{"compound": "Ca1 Li1 N1", "space_group": "Pnma", "method": "an optimally tuned hybrid (PBE-based)", "calculated excess of the least direct gap over the band gap, by the optimally tuned hybrid [eV]": 0.00, "tuned share of exact exchange at short range [%]": 17.3, "spread of the Wannier function that it's tuned on [Å²]": 1.97}
{"compound": "YP3O9", "space_group": "C2221", "method": "an optimally tuned hybrid (PBE-based, with a spin-orbit correction)", "calculated excess of the least direct gap over the band gap, by the optimally tuned hybrid [eV]": 0.00}
{"compound": "Al1 O4 P1", "space_group": "Fddd", "method": "an optimally tuned hybrid (PBE-based)", "calculated excess of the least direct gap over the band gap, by the optimally tuned hybrid [eV]": 0.00, "tuned share of exact exchange at short range [%]": 44.2, "spread of the Wannier function that it's tuned on [Å²]": 3.32}
{"compound": "Sr2SiS4", "space_group": "Ama2", "method": "an optimally tuned hybrid (PBE-based, with a spin-orbit correction)", "calculated excess of the least direct gap over the band gap, by the optimally tuned hybrid [eV]": 0.00}
{"compound": "Ag1 Au1 F6", "space_group": "Ia3̄", "method": "an optimally tuned hybrid (PBE-based, with a spin-orbit correction)", "calculated excess of the least direct gap over the band gap, by the optimally tuned hybrid [eV]": 0.08}
{"compound": "La2 Li1 Nb1 O6", "space_group": "R3̄", "method": "an optimally tuned hybrid (PBE-based, with a spin-orbit correction)", "calculated excess of the least direct gap over the band gap, by the optimally tuned hybrid [eV]": 0.06}
{"compound": "K3 Rb1 S2", "space_group": "Pn3̄m", "method": "an optimally tuned hybrid (PBE-based, with a spin-orbit correction)", "calculated excess of the least direct gap over the band gap, by the optimally tuned hybrid [eV]": 0.00}
{"compound": "K2LiInF6", "space_group": "Fm-3m", "method": "an optimally tuned hybrid (PBE-based, with a spin-orbit correction)", "calculated excess of the least direct gap over the band gap, by the optimally tuned hybrid [eV]": 0.00}